Simulation summary

At the HSE06 ΔSCF on r2SCAN geometries level, In on Cd's site next to P on Te's site in zinc-blende CdTe (space group F-43m) (charge 0, atom: Cd with 1 P at 2.55 Å and 3 Te at 2.88 to 2.89 Å, 2.6 Å from the defect) (remark: such values missed their lab check, which had only other elements) shows a Cd 3d BE shift vs. pristine crystal of -0.20 eV.